A calcium substitutional on indium (CaIn) in D019 InNi₃ (1/6 substitution) was studied in PET-OMat-S (machine-learned potential), where its substitutional energy equals 0.78 eV. Within SCAN+rVV10, a 2D slab of ZrSe₂I₂ in C2/m, No. 12 (4-layer) is found to have an E_vac − E_CBM of 4.50 eV. Within HSE06+D3(BJ), an antimony substitutional on vanadium (Sb_V) in V₂WTaSe₈ in Imm2, No. 44 (1/4 substitution) is found to have a total spin moment ms of the cell of 4.004 Bohr magnetons and a largest local magnetic moment (spin contribution) of 1.490 Bohr magnetons. The (11-20) surface of InSnSb in R3m (4.2 Å film) was studied in DFT-PBEsol, where its E_vac − EF equals 4.47 eV. ordered In₀.₁₂₅Al₀.₁₂₅Ga₀.₇₅Sb in Fmm2, No. 42 (distant dopant pair) was studied in PET-OMat-S (machine-learned potential), where its pairwise interaction energy ΔE_int (positive = repulsive) equals 0.001 eV. The (100) face of TiTa₃C₄ in I4/mmm, No. 139 (slab thickness = 4.4 Å) was studied in DFT-PBEsol, where its γ_surf equals 2.05 J m⁻². Within rev-vdW-DF2, a selenium substitutional on nitrogen (SeN) in MoMgN₂ in P6₃/mmc, No. 194 (1/16 substitution) (remark: doubtful) is found to have a computed maximum bandgap in the neighbourhood of the Fermi energy of 0.299 eV. Within DFT-r2SCAN, the (0001) face of Co₃Mn in R3̄m, No. 166 (slab thickness = 9.9 Å) is found to have a D(E) averaged from about 0.2 eV below to about 0.2 eV above EF of 1.044 states/eV per atom and a spin polarisation in the vicinity of the Fermi level of -50.56 %.